* MnFeAlB2 (space group C2/m): r2SCAN density of states within about 0.4 eV of the Fermi energy 0.471 states/eV per atom, spin polarization around the Fermi energy -4.27 %, largest atomic spin magnetic moment 1.387 μB, ΔH_mix relative to Mn2AlB2 (Cmmm) and Fe2AlB2 (Cmmm) 13.96 meV/atom
* WCrFeAl (space group F-43m): LDA density of states within about 0.4 eV of the Fermi energy 1.069 states/eV per atom, spin polarization around the Fermi energy -28.65 %, largest atomic spin magnetic moment 0.543 μB
* Sr3PtAlIn2Sn2 (space group Amm2): LDA (VWN) density of states within about 0.4 eV of the Fermi energy 0.463 states/eV per atom
* TiRhAs (space group P31m), neutral Rh vacancy, 27-atom cell: r²SCAN+SOC density of states within about 0.4 eV of the Fermi energy 0.721 states/eV per atom
* Ni3Fe (space group P63/mmc), Ru substituting for Fe, 1 in 6: HSE06 density of states within about 0.4 eV of the Fermi energy 0.243 states/eV per atom, spin polarization around the Fermi energy -19.02 %, total magnetic moment per cell 32.26 μB, largest atomic spin magnetic moment 3.483 μB
* Ta3NbTi2C6 (space group P3m1), Sc substituting for Ti (site 1 of 2), 1 in 8: r2SCAN density of states within about 0.4 eV of the Fermi energy 0.300 states/eV per atom
* MgHfPd2 (space group Fm-3m), zirconium replacing hafnium (Zr_Hf), 1 in 8: r2SCAN density of states within about 0.4 eV of the Fermi energy 0.570 states/eV per atom
* TaMoN (space group P4/nmm), vanadium replacing tantalum, 1 in 8: HSE06 density of states within about 0.4 eV of the Fermi energy 0.231 states/eV per atom
* ScPd2Ag (space group P4/mmm): vdW-DF3-opt1 density of states within about 0.4 eV of the Fermi energy 0.564 states/eV per atom
* D019 Fe3Ga (space group P63/mmc), Pt substituting for Ga, 1 in 6: r2SCAN density of states within about 0.4 eV of the Fermi energy 0.660 states/eV per atom, spin polarization around the Fermi energy -49.09 %, total magnetic moment per cell 43.78 μB, largest atomic spin magnetic moment 2.537 μB
* Ti3Ta2Nb2Ru7 (space group Pm): PBEsol density of states within about 0.4 eV of the Fermi energy 0.605 states/eV per atom
* fluorite-type PtSn2 (space group Fm-3m), Ni substituting for Pt, 1 in 8: r2SCAN density of states within about 0.4 eV of the Fermi energy 0.337 states/eV per atom